DFT results

Formula & Symmetry & Functional & Remark & Result \\
\hline
trigonal Pt-Ni-Al compound PtNiAl$_{3}$ & P3m1, No. 156 & RPBE & - & calculated bandgap 0.0 eV \\
monoclinic Ga$_{2}$AlP$_{2}$Sb & Cm, No. 8 & rSCAN & doubtful & orientationally averaged effective hole mass (harmonic average) 0.288 mₑ \\